| Crystal | System | Theory | Remark | Result |
|---|---|---|---|---|
| a-TiO2 with an OH site density of 4.1 sites/nm² | reaction MoCl5 → MoCl4* + Cl* at a full inhibitor layer of acetic acid (bound by AcOH + OH* → C2H3O2* + H2O; 4.1 per nm²), less one molecule per cell,, supercell area of 1.46 nm² | r²SCAN+rVV10 | one patch of a glass that a learned potential made | q_Bader of the reacting Ti atom at the transition state 2.30 e; q_Bader of the reacting O atom at the transition state -1.03 e; q_Bader of the reacting Mo atom at the transition state 2.27 e; q_Bader of the reacting Cl atom at the transition state -0.60 e |
| bare tetragonal SrTiO3(001), SrO-ended | etch step *OH + *OH → *O + H2O(g) (H2O forming from OH and a neighbouring OH; once the site has reacted with 2 HBr), 1.21 nm² cell | r²SCAN+rVV10 | the saddle covers only a later part of the step | q_Bader(Ti, reacting atom) at the TS 2.27 e; q_Bader(H, reacting atom) at the TS 0.62 e |